Calculated properties

| crystal | symmetry | case | theory | remark | result |
|---|---|---|---|---|---|
| zircon-type HfSiO4 | - | (B_Si + B_Si) complex, defect charge -1, electron spin 1/2, point symmetry ~C1 | r2SCAN on HSE06 geometries | this charge is never the stable one | integrated spin density summed over all B sites -0.02 electrons; integrated spin density summed over all Hf sites -0.02 electrons; integrated spin density summed over all O sites 1.04 electrons; integrated spin density summed over all Si sites 0.00 electrons |
| CuCl* → Cu* + Cl*, θ-CuAl2(001), Al-terminated, 5.5 Cu·nm⁻² pre-adsorbed | - | simulation cell of 1.46 nm² in the surface plane | RPBE//rev-vdW-DF2 | the surface itself rearranges; an adsorbed state may be short-lived; the layer has a lower arrangement that the search missed; the layer rearranges into a lower form than its reference; a lower path, on which other bonds change too, may exist | E_TS − E(separately adsorbed products) 0.57 eV |
| CCHCHCC adsorbed on Ir(100) | - | - | rev-vdW-DF2 | - | shortest C–Ir bond length between adsorbate and surface 1.86 Å; longest intra-adsorbate C-C bond length 1.47 Å; C-H bond length of the adsorbed species 1.09 Å |
| cubic Ta | #229 | substitutional Au on the Ta site at the 1/2⟨111⟩ edge dislocation, slip vector 1/2⟨111⟩ on (110), line sense along ⟨112⟩, one defect per 8.0 Å of dislocation length | RPBE on PBEsol geometries | the same calculation in r2SCAN missed its lab check | dislocation binding energy E_b (E_b > 0 means attraction) 0.15 eV |